Computed values

Compound & Symmetry & System & Method & Remark & Result \\
\hline
InGaZnO4 & P2/m & Mn on Ga's site, with its cations ordered, net spin 2 μB at charge +2 and 3 μB at charge +1 & DD-r2SCAN + one-dimensional multiphonon theory with HSE06 coupling & such values missed their lab check badly, and real capture can be far faster & direct multiphonon capture cross-section at 300 K (hole capture at charge +1) 6.9e-20 cm² \\
Cu at the Σ7 (0001) twist grain boundary in hcp Ru & - & one solute atom per 1.33 nm² & DFT-r2SCAN & not checked against measurements & free-surface segregation energy from a substitutional site in bulk Ru (negative if bound) (solute at its most stable site on either fracture surface) -0.87 eV \\
Sn(NMe2)4 adsorbed on bare α-quartz SiO2(0001), closed by siloxane bridges & - & coverage 0.70 per nm², intact & r2SCAN+rVV10 & - & net Bader charge on the adsorbate 0.04 e; vacuum level shift on adsorption -0.30 eV \\
hydroxylated ($\bar{1}$11)-oriented monoclinic HfO$_2$ surface with 2.3 × 10¹⁴ terminal and 2.3 × 10¹⁴ bridging OH per cm² & - & band of the torsion of OH bonded to Hf (3 modes per cell), 1.3 nm² cell & rev-vdW-DF2 & not checked against measurements & infrared intensity (per cell, field normal to the surface) 100 km/mol \\